First-principles data

Co7Pt6 (space group R-3m) / r2SCAN+DMFT at 600 K with a fixed double counting / magnetic ions' share of the states at the poorer edge of the gap by DMFT, taken as 0 if there is no gap or a wide band sets it: 0.00 %
Fr4RaSr2CaBi4 (space group No. 31) / r2SCAN+rVV10 / energy of formation: -0.84 eV per atom
YFeC (space group P42/mmc), (100) surface / r2SCAN / work function: 2.88 eV
barium zirconium trisulfide (BaZrS3) (space group No. 63) / r2SCAN / calculated least direct gap: 1.30 eV [experimental value: BaZrS3 (perovskite, Pnma): band gap = 1.73 eV (direct, UV-Vis and photoluminescence)]